With PET-OMat-S (machine-learned potential), we obtain for NiPd₂Zn (Fm-3m) a formation energy of -0.3 eV per atom. With r2SCAN meta-GGA, we obtain for Al5P3Sb2 (Imm2) a formation energy of -0.5 eV per atom. With HSE06 hybrid DFT, we obtain for PbMgSSe (C2/m) a formation energy of -0.9 eV per atom. Calculations on CaMg₂Se₃ (Immm) with MACE-MPA-0 (machine-learned potential) yield a formation energy of -1.5 eV per atom. Calculations on RbMgBi (P4/nmm) with TPSS yield a formation energy of -0.5 eV per atom. With SevenNet-0 (machine-learned potential), we obtain for Zr₂SnC MAX phase a formation energy of -0.8 eV per atom. Calculations on CsGaH₄ (F-43m) with MACE-MPA-0 (machine-learned potential) yield a formation energy of -0.3 eV per atom. Calculations on TiWCoCu (Pmmm) with MACE-MPA-0 (machine-learned potential) yield a formation energy of 0.1 eV per atom. Calculations on B₂AsSb (R3m) with DFT-LDA yield a formation energy of 0.2 eV per atom. With WC, we obtain for NaInSTe (Cc) (remark: doubtful: it includes the strain energy of another functional's geometry) a formation energy of -0.7 eV per atom. With MACE-MPA-0 (machine-learned potential), we obtain for Mg₅HgO₆ (C2/m) a formation energy of -2.3 eV per atom. Calculations on ordered InP₀.₂₅As₀.₇₅ (Pm) with PBEsol+D3 yield a formation energy of -0.2 eV per atom. Calculations on BaIrRhO₆ (P312) with MS-PBEl yield a formation energy of -1.2 eV per atom. With r2SCAN meta-GGA, we obtain for InAlS2 (C2/c) a formation energy of -1.0 eV per atom. Calculations on CsRb₂InBr₂Cl₂ (P2/m) with r2SCAN meta-GGA yield a formation energy of -1.8 eV per atom. Calculations on GaAl3N3Sb (P3m1) with r²SCAN+rVV10 yield a formation energy of -1.1 eV per atom. With DFT (PBEsol), we obtain for LaYO₃ (R-3) a formation energy of -3.5 eV per atom. Calculations on Au₃BiSe₄ (I-42m) with r2SCAN meta-GGA yield a formation energy of 0.0 eV per atom. With SCAN, we obtain for Ba₄SiGeS₄Se₄ (Pm) (remark: doubtful: it includes the strain energy of another functional's geometry) a formation energy of -1.7 eV per atom. With PBEsol+D3(BJ), we obtain for scheelite-type CaZnF₄ a formation energy of -3.1 eV per atom. Calculations on Mo₆IrCu (Pm-3) with r2SCAN meta-GGA (remark: doubtful: it includes the strain energy of another functional's geometry) yield a formation energy of 0.0 eV per atom. With r2SCAN meta-GGA, we obtain for Sr₄Ir₂Pt₂CN₃ (Fmmm) a formation energy of -0.7 eV per atom. With r²SCAN+rVV10, we obtain for Hf₃NbPd₂ (P4mm) a formation energy of -0.4 eV per atom. With BEEF-vdW, we obtain for LuSc₅N₆ (P-3m1) a formation energy of -1.9 eV per atom. Calculations on YIn₂Ga₂ (I4/mmm) with N12 yield a formation energy of -0.1 eV per atom. Calculations on YGeTe (P4/nmm) with DFT-LDA yield a formation energy of -1.0 eV per atom. Calculations on Zn₂GeO₄ (I-42m) with r²SCAN+D3(BJ)-ATM yield a formation energy of -1.7 eV per atom. Calculations on Ni₄InSb (C2/m) with r2SCAN meta-GGA yield a formation energy of 0.0 eV per atom. With DFT (PBEsol), we obtain for Sr₂AlTaO₆ (I4/m) a formation energy of -3.2 eV per atom. With TM, we obtain for RhNi₂Ag₃ (P4/mmm) a formation energy of 0.3 eV per atom. With DFT (PBEsol), we obtain for K₂Li₂ThO₄ (C2/m) a formation energy of -2.3 eV per atom. Calculations on In₂SiGeS₆ (Cm) with HSE06+D3(BJ) yield a formation energy of -0.7 eV per atom.